Simulation summary

HSE06 predicts that the (11-20) surface of NaTmS2 (space group R-3m) (3.9 Å film) has a largest spin moment on one atom of 1.955 μB.
r²SCAN+D3(BJ) predicts that ordered TiBr0.5I2.5 (space group Amm2) (remark: doubtful: the cell's symmetry or starting geometry may have kept it from a lower structure) has a largest spin moment on one atom of 0.924 μB.
PBEsol gives the (010) surface of NaNiO2 (space group P21/c) (9.0 Å film) a largest spin moment on one atom of 1.139 μB.
v2-sregTM predicts that the (110) surface of K2RuBr6 (space group C2/m) (11.7 Å film) has a largest spin moment on one atom of 1.470 μB.
PBEsol predicts that CuSnF6 (space group P-1) has a largest spin moment on one atom of 0.753 μB.
HSE06 predicts that Pd3VTe8 (space group C2/m) (remark: not the ground state; doubtful: the cells may be in different spin or electronic states, so their differences needn't come from the stated change) has a largest spin moment on one atom of 2.366 μB.
HSE06 predicts that Cd_{Tl} in TlRbI2 (space group R-3m) (1 in 7) (remark: doubtful) has a largest spin moment on one atom of 0.555 μB.
LDA gives OsClBr3 (space group Cc) (remark: doubtful: the moment doesn't fit the electron count, so bands are partly filled on this k-mesh) a largest spin moment on one atom of 1.093 μB.
HSE06 gives the (11-20) surface of TlCrVI6 (space group P312) (14.2 Å film) a largest spin moment on one atom of 3.675 μB.
HSEsol predicts that a (11-20) slab of FeNaCs2H6 (space group P-3m1) (6.2 Å film) has a largest spin moment on one atom of 0.932 μB.
r²SCAN+rVV10 gives a (110) slab of CoMnO4 (space group Imma) (4.0 Å film) (remark: doubtful: the run may have ended in a false, metastable or unconverged electronic or spin state) a largest spin moment on one atom of 2.390 μB.
PBEsol gives Ta substituting for Ti in CaTiF6 (space group R-3) (1 in 4) a largest spin moment on one atom of 0.308 μB.